Calculated properties

Formula & Space group & System & Functional & Remark & Result \\
\hline
thallium zirconium fluoride Tl$_2$ZrF$_6$ & P$\bar{3}$m1 & at 5 gigapascals & r²SCAN & - & static dielectric constant 16.7 \\
calcium hafnium tin oxide Ca$_2$HfSnO$_6$ & C2/m & lattice parameters set to Sr$_2$HfSnO$_6$ values & HSE06 & - & calculated band gap 5.33 eV \\
Cu$_3$NbRu$_3$Ta$_2$Ti$_3$ & Cmm2 & - & PBEsol & - & volume 14.5 Å³/atom \\
Se$_5$Te$_2$Zn$_7$ & R3m & - & r²SCAN & doubtful & lattice thermal conductivity along the c axis at 300 K 9.463 W/(m K) \\
B3AlPSb3 & R3m & - & HSE06 & - & density of states within about 0.2 eV of the Fermi level 0.134 states/eV per atom \\
V3Mn6Al2Ga & Immm & - & SevenNet-0 (machine-learned potential) & - & bulk modulus 163 GPa \\
V-Re compound V$_3$Re$_5$ & P4/mmm & - & PBEsol & without LO-TO splitting & highest zone-center phonon frequency 303 cm-1 \\
rubidium barium tin iodide Rb$_2$BaSnI$_6$ & R3 & - & r²SCAN & - & highest zone-centre vibration of the computed cell 104.8 cm⁻¹ \\
Pb2Mg2SeSTe2 & Pm, No. 6 & - & r²SCAN & - & formation energy -0.89 eV/atom \\
barium strontium silver arsenide BaSrAg$_2$As$_2$ & P$\bar{3}$m1 & - & TASK & - & mean electron effective mass 0.07 m_e \\
Al3Ga2PAs4 & Imm2 & at 2 GPa & HSE06 & - & lattice constant a 3.956 Å; lattice constant b 3.956 Å; lattice constant c 27.96 Å; density 4.183 g/cm³; mean distance to the nearest neighbour 2.416 Å; shortest distance from P to its first shell of neighbours 2.375 Å \\
Al$_2$B$_2$O$_7$Sr & R32 & - & HSE12s & - & calculated smallest direct gap 6.675 eV \\